{"formula": "Ru2MgSi", "sg": "Cmcm, no. 63", "xc": "r²SCAN", "bulk modulus B [GPa]": 164}
{"formula": "hydrodresserite (BaAl2(CO3)2(OH)4·3H2O)", "xc": "r²SCAN+rVV10", "bulk modulus B [GPa]": 48}
{"formula": "C12H10Cl2HgN4", "sg": "P-1, no. 2", "xc": "r²SCAN+rVV10", "bulk modulus B [GPa]": 14}
{"formula": "Cu2LaSb2O4S2", "sg": "I4/mmm, no. 139", "xc": "r²SCAN+rVV10", "bulk modulus B [GPa]": 75}
{"formula": "CuYBaTe3", "sg": "Cmcm, no. 63", "xc": "r²SCAN+rVV10", "bulk modulus B [GPa]": 42}
{"formula": "In7AlAs8", "sg": "F-43m", "xc": "r²SCAN+rVV10", "bulk modulus B [GPa]": 62}
{"formula": "Ga4ZnAu3Sr2", "sg": "P-4m2, no. 115", "xc": "r²SCAN", "bulk modulus B [GPa]": 75}
{"formula": "InPS4", "sg": "I-4, no. 82", "xc": "r²SCAN", "bulk modulus B [GPa]": 22}
{"formula": "GaMn4V", "sg": "C2/m, no. 12", "xc": "r²SCAN", "bulk modulus B [GPa]": 90}
{"formula": "CuLa2PN", "sg": "P21/m, no. 11", "xc": "r²SCAN", "bulk modulus B [GPa]": 98}
{"formula": "PtRhTa2", "sg": "P4/mmm, no. 123", "xc": "r²SCAN", "bulk modulus B [GPa]": 263}
{"formula": "AlAu4Cu2Y", "sg": "R-3m, no. 166", "xc": "r²SCAN", "bulk modulus B [GPa]": 113}
{"formula": "Pd8Sb", "sg": "I4/mmm, no. 139", "xc": "r²SCAN", "bulk modulus B [GPa]": 177}
{"formula": "La4Ni3Rh", "sg": "Pmm2", "xc": "r²SCAN", "bulk modulus B [GPa]": 61}
{"formula": "Fe2Sr2Ge2N", "sg": "C2/m, no. 12", "xc": "r²SCAN", "bulk modulus B [GPa]": 56}
{"formula": "HfFe2Ge", "sg": "Fm-3m, no. 225", "xc": "r²SCAN", "bulk modulus B [GPa]": 154}